Calculated properties

compound & space group & system & functional & remark & result & experiment \\
\hline
In$_{3}$Ga$_{4}$Sb$_{3}$As$_{4}$ & R3m, no. 160 & pressurized to 6 GPa & DFT-PBEsol & - & V/N 25.2 Å3/atom & - \\
ordered AgGaS$_{1.5}$Te$_{0.25}$Se$_{0.25}$ & P1, no. 1 & - & MS0 & - & reciprocal of the direction-averaged inverse hole effective mass 0.449 mₑ & - \\
Sr3MgFe2O9 & P-3m1 & -1.5% biaxial strain in the (0001) plane & PBEsol+DMFT & - & largest screened d-shell local moment in the paramagnetic phase 2.844 μB; maximum equal-time d-shell moment 3.112 μB & - \\
K$_{2}$RuI$_{6}$ & Fm$\bar{3}$m, no. 225 & - & MACE-MPA-0 (machine-learned potential) & - & longitudinal acoustic velocity (polycrystalline average) 1.702 km s⁻¹; aggregate shear-wave velocity V$_{S}$ 0.719 km s⁻¹; Debye temperature Θ$_{D}$ from the average sound velocity 70.40 K & - \\
ordered Ga$_{0.625}$Al$_{0.375}$As & Cm, no. 8 & - & DFT-r2SCAN & - & a-axis length 27.25 Å; b-axis length 4.000 Å; c lattice constant 6.922 Å; D$_{calc}$ 4.683 g/cm³; ⟨d$_{NN}$⟩ 2.452 Å; cell angle beta (conventional cell) 104.7 deg & - \\
BaNa$_{2}$GeSSe$_{3}$ & Cm, no. 8 & +2% equibiaxial strain in (001), other strain components zero & DFT-HSE06 & - & calculated band gap E$_{g}$ 2.82 eV & - \\
Mo3Zn & Pm-3n & - & DFT (LDA) & - & formation energy per atom 0.00 eV atom⁻¹ & - \\
bismuth-IV & Cmce, no. 64 & (010) biaxial strain, ε = -0.75% & mBEEF & - & calculated band gap E$_{g}$ 0.00 eV & Bi (phase not stated): band gap 0.8 eV (monolayer, planar honeycomb bonded to SiC(0001), topologically nontrivial gap) \\
FeCu2Al4 & I4/mmm & - & DFT-r2SCAN & - & V/N 13.7 Å3/atom & - \\
SrTaNO$_{2}$ & Ima2, no. 46 & (001) biaxial strain, ε = -4.5% & SCAN+rVV10 & - & calculated E$_{g}$^dir 1.154 eV & unstrained SrTaNO2 (I4/mcm): optical gap 2.1 eV (powder, diffuse reflectance onset) \\
Al$_{3}$BiTe$_{2}$ & I4/mmm, no. 139 & - & DFT-PBEsol & - & V/N 24.6 Å3/atom & - \\
tetragonal cesium superoxide & - & +2.4% equibiaxial strain in (001), other strain components zero & WC & - & mean carrier speed at the Fermi energy 0.916 10⁵ m/s & - \\
Cu$_{2}$AuGaSe$_{4}$ & I$\bar{4}$2m, no. 121 & - & DFT-r2SCAN & - & formation energy per atom -0.31 eV atom⁻¹ & - \\
C$_{17}$H$_{15}$NO$_{4}$ & P1, no. 1 & (001) biaxial strain, ε = -2% & r²SCAN+D3(BJ) & doubtful & effective mass of electrons 4.68 mₑ & - \\
CoPdAu2In & P3m1 & +2% uniaxial strain along [0001] & DFT-r2SCAN & - & magnetic moment per atom 0.00 μB per atom & - \\
NiPdHg$_{2}$ & P4/mmm, no. 123 & - & PET-OMat-S (machine-learned potential) & - & modulus of rigidity (Hill average) 31.94 GPa; polycrystalline Young's modulus (Hill) 87.73 GPa; elastic stiffness c11 155.8 GPa; elastic stiffness c12 86.50 GPa; elastic stiffness c13 105.9 GPa; elastic stiffness c33 132.2 GPa & - \\